DFT results

Ni2CuZn intermetallic in I4/mmm by r2SCAN+rVV10 → bulk modulus 190 GPa
Sc2MnCo4Al intermetallic in P4/mmm by r2SCAN → largest atomic moment 3.47 μB, magnetisation 0.00 T, size of the spin polarisation at Fermi level 0.0 %, lead of parallel spins over the best other order -46 meV per magnetic atom
NH2Cl in Cmc21 by r2SCAN+D4 → calculated band gap 3.94 eV
potassium beryllium phosphate in R3 by r2SCAN → formation energy -2.68 eV per atom
cubic double perovskite BYNO by r2SCAN → electronic permittivity by r2SCAN 4.43
K3Na2LiTeO6 in Cc by r2SCANh → calculated band gap 4.03 eV
SiCl2F2 in Fdd2 by r2SCAN+rVV10 → magnetic moment 0.00 μB per atom
Cs4Br2ClF in I4/mmm by HSE06 → calculated least direct gap 5.94 eV
Rb2NaScBr6 (rubidium sodium scandium bromide) in Fm-3m by r2SCAN+rVV10 → density 3.71 g/cm³, energy above competing phases 2 meV/atom, cohesive energy 3.56 eV/atom
U2O3Cl4 in C2/m by r2SCAN+rVV10 → shear modulus 18 GPa, Young's modulus 48 GPa
Na3Mo2Br9 (sodium molybdenum bromide) in Cm by r2SCAN+rVV10 → density 4.00 g/cm³, cohesive energy 3.20 eV/atom
Sr2Fe3O6Cl in P-421m by r2SCAN → largest atomic moment 3.53 μB, magnetisation 0.00 T, lead of parallel spins over the best other order -443 meV per magnetic atom
Cs4BiSbCl12 in R-3m by r2SCAN+rVV10 → magnetic moment 0.00 μB per atom
Ta3B8 (tantalum boride) in Cmmm by r2SCAN → volume 9.6 Å³ per atom
Eu2Sc5O9 (europium scandium oxide) in C2/m by r2SCAN → volume 12.3 Å³ per atom
magnesium antimonate in P-31m by r2SCAN+rVV10 → magnetic moment 0.00 μB per atom